Simulation summary

Calculations on a surface Al atom (bonded to 5 O; 2.4 Å below the adsorbate-free surface's top heavy atom) beside reacted acetylacetone (enol) (split into C5H7O2 (on Al) and H (on O)) on bare amorphous Al2O3 (coverage 0.90 per nm²) with HSE06 ΔSCF on r2SCAN+rVV10 geometries (remark: one small patch, and a learned potential made the glass; its calibration, in a metal, may not carry over; other products may be lower) yield a core-level Al 2p3/2 binding energy (from the vacuum level of the adsorbate-free surface, calibrated to one measured line) of 80.00 eV.